First-principles data

The (001) facet of NaBiO2 (C2/c) (d_slab = 4.8 Å) was studied in HSE06@PBE, where its ionization energy equals 5.82 eV.
The (110) surface of MoReS2Te2 (Imm2) (10.0 Å film) was studied in r²SCAN+rVV10, where its ionization energy equals 4.77 eV.